Simulation summary

r2SCAN+rVV10 predicts that orthorhombic Pb₃Se₂S [Cmcm, No. 63] has a crystal density of 8.15 g/cm3 and a cohesive energy E_c of 3.60 eV/atom. r2SCAN meta-GGA gives Mg7Hg8TcSe8S8 [R3m] a crystal density of 5.49 g/cm3, a signed distance to the hull of all other phases (positive above) of 147 meV atom⁻¹ and a cohesive energy E_c of 2.82 eV/atom. DFT (PBEsol) predicts that tetragonal Ni₂KP₄ [I4/mmm, No. 139] has a crystal density of 3.97 g/cm3, a signed distance to the hull of all other phases (positive above) of 34 meV atom⁻¹ and an electronic DOS g(E_F) of 0.48 per eV per atom. vdW-DF3-opt2 gives TiW17S36 [P-6m2] a crystal density of 7.45 g/cm3 and a signed distance to the hull of all other phases (positive above) of 16 meV atom⁻¹. r2SCAN meta-GGA predicts that trigonal Sn₆Sc₁₀N [P3̄1m, No. 162] has a crystal density of 5.29 g/cm3, a cohesive energy E_c of 4.72 eV/atom and an electronic DOS g(E_F) of 0.521 per eV per atom. r2SCAN meta-GGA gives orthorhombic TaTi₃RbSi₆As₂ [Amm2, No. 38] a crystal density of 5.38 g/cm3, a signed distance to the hull of all other phases (positive above) of 68 meV atom⁻¹, a cohesive energy E_c of 4.91 eV/atom and an electronic DOS g(E_F) of 0.28 per eV per atom. DFT (PBEsol) gives monoclinic Pt₇Ir₃Rb₂Si₅ [C2, No. 5] a crystal density of 12.11 g/cm3, a signed distance to the hull of all other phases (positive above) of 250 meV atom⁻¹ and an electronic DOS g(E_F) of 0.42 per eV per atom. r2SCAN meta-GGA predicts that AlTaN2 [P63/mmc] has a crystal density of 10.42 g/cm3, a signed distance to the hull of all other phases (positive above) of 112 meV atom⁻¹ and a cohesive energy E_c of 6.65 eV/atom. r2SCAN meta-GGA predicts that oP10-iron tetraboride has a crystal density of 4.63 g/cm3, a signed distance to the hull of all other phases (positive above) of 14 meV atom⁻¹, a cohesive energy E_c of 5.98 eV/atom and an electronic DOS g(E_F) of 0.29 per eV per atom. r2SCAN meta-GGA gives orthorhombic Ge₁₁As₉ [Pnnm, No. 58] a crystal density of 3.22 g/cm3, a signed distance to the hull of all other phases (positive above) of 28 meV atom⁻¹ and a cohesive energy E_c of 3.45 eV/atom. r2SCAN meta-GGA predicts that ZrIr [Cmcm] has a crystal density of 12.86 g/cm3, a signed distance to the hull of all other phases (positive above) of -124 meV atom⁻¹, a cohesive energy E_c of 7.38 eV/atom and an electronic DOS g(E_F) of 0.33 per eV per atom. r2SCAN meta-GGA predicts that tetragonal SnRu₄Ti₂Ge [P4/mmm, No. 123] has a crystal density of 9.88 g/cm3, a signed distance to the hull of all other phases (positive above) of 15 meV atom⁻¹ and a cohesive energy E_c of 5.90 eV/atom.